Simulation summary

Calculations on monoclinic ordered MoAs0.5P1.5 (Cm) with DFT (r2SCAN) yield a shortest P–P distance of 2.19 Å, a closest As–P contact distance of 2.26 Å and a closest Mo–P contact distance of 2.46 Å. Calculations on tetragonal Mg2RhPd (P4/mmm) with DFT (r2SCAN) yield a closest Mg–Pd contact distance of 2.70 Å and a closest Mg–Rh contact distance of 2.70 Å. Calculations on orthorhombic NaFeTiO4 (Pmc2_1) with r2SCAN+U yield a closest Ti–O contact distance of 1.93 Å, a closest Fe–O contact distance of 2.00 Å and a closest Na–O contact distance of 2.38 Å. Calculations on rhombohedral La4GdSe5 (R-3m) with r2SCAN+rVV10 yield a closest Gd–Se contact distance of 2.92 Å and a closest La–Se contact distance of 3.03 Å. Calculations on tetragonal vanadium dodecaberyllide (VBe12) (I4/mmm) with DFT (r2SCAN) yield a shortest Be–Be distance of 2.07 Å and a closest V–Be contact distance of 2.52 Å. With DFT (r2SCAN), we obtain for monoclinic KTbP2O7·2H2O (P2_1/c) a closest H–O contact distance of 0.97 Å, a closest P–O contact distance of 1.51 Å, a closest Tb–O contact distance of 2.26 Å and a closest K–O contact distance of 2.69 Å. Calculations on LiTbO2 (Pnma) with DFT (r2SCAN) yield a closest Li–O contact distance of 1.90 Å and a closest Tb–O contact distance of 2.22 Å. Calculations on orthorhombic ordered Cs0.75K0.25Te (Immm) with r2SCAN+rVV10 yield a shortest Te–Te distance of 2.77 Å, a closest K–Te contact distance of 3.36 Å and a closest Cs–Te contact distance of 3.86 Å. Calculations on (NH4)3Al2(PO4)3 (C2/c) with DFT (r2SCAN) yield a closest N–H contact distance of 1.02 Å, a closest P–O contact distance of 1.52 Å and a closest Al–O contact distance of 1.78 Å. With DFT (r2SCAN), we obtain for WNi9Zn2 (P4/mmm) a closest Ni–Zn contact distance of 2.48 Å, a shortest Ni–Ni distance of 2.50 Å and a closest W–Ni contact distance of 2.51 Å. Calculations on orthorhombic CsLiTiF6 (Pbcn) with DFT (r2SCAN) yield a closest Ti–F contact distance of 1.84 Å, a closest Li–F contact distance of 1.88 Å and a closest Cs–F contact distance of 2.97 Å. Calculations on cubic TaGe (P2_13) with DFT (r2SCAN) yield a closest Ta–Ge contact distance of 2.59 Å. With DFT (r2SCAN), we obtain for Mg3FePd12 (P4/mmm) a closest Fe–Pd contact distance of 2.70 Å, a shortest Pd–Pd distance of 2.70 Å and a closest Mg–Pd contact distance of 2.77 Å. Calculations on tetragonal Cu2MnBr4 (I-42m) with r2SCAN+U+rVV10 yield a closest Cu–Br contact distance of 2.44 Å and a closest Mn–Br contact distance of 2.52 Å. Calculations on hexagonal LaY2Cu6 (P6/mmm) with DFT (r2SCAN) yield a shortest Cu–Cu distance of 2.39 Å, a closest Y–Cu contact distance of 3.04 Å and a closest La–Cu contact distance of 3.08 Å. Calculations on antiperovskite Sr3SbN (Pm-3m) with r2SCAN+rVV10 yield a closest Sr–N contact distance of 2.58 Å and a closest Sr–Sb contact distance of 3.65 Å. Calculations on Cs3Mn2Br2Cl5 (I4/mmm) with r2SCAN+U+rVV10 yield a closest Mn–Cl contact distance of 2.56 Å, a closest Mn–Br contact distance of 2.67 Å and a closest Cs–Cl contact distance of 3.53 Å. Calculations on MgPd4Cu (C2/m) with DFT (r2SCAN) yield a closest Pd–Cu contact distance of 2.61 Å and a closest Mg–Pd contact distance of 2.63 Å. With r2SCAN+rVV10, we obtain for rhombohedral K2HgBrCl3 (R-3m) a closest Hg–Cl contact distance of 2.53 Å, a closest Hg–Br contact distance of 2.63 Å and a closest K–Cl contact distance of 3.06 Å. Calculations on rhombohedral KLu(SO4)2 (R-3) with DFT (r2SCAN) yield a closest S–O contact distance of 1.44 Å, a closest Lu–O contact distance of 2.20 Å and a closest K–O contact distance of 2.97 Å. Calculations on Ti3PdZn6 (P21/m) with DFT (r2SCAN) yield a closest Pd–Zn contact distance of 2.61 Å, a shortest Zn–Zn distance of 2.64 Å and a closest Ti–Zn contact distance of 2.70 Å. With r2SCAN+rVV10, we obtain for triclinic C20H26CdN4O12S2 (P-1) a closest H–O contact distance of 0.97 Å, a closest N–H contact distance of 1.06 Å, a closest H–C contact distance of 1.08 Å, a closest N–C contact distance of 1.34 Å, a shortest C–C distance of 1.38 Å and a closest O–S contact distance of 1.48 Å. Calculations on monoclinic Cs2Rb3AgCl6 (C2/m) with r2SCAN+rVV10 yield a closest Ag–Cl contact distance of 2.52 Å, a closest Rb–Cl contact distance of 3.15 Å and a closest Cs–Cl contact distance of 3.36 Å. With DFT (r2SCAN), we obtain for orthorhombic Mg14ZrSn (Amm2) a shortest Mg–Mg distance of 3.06 Å and a closest Zr–Sn contact distance of 3.11 Å.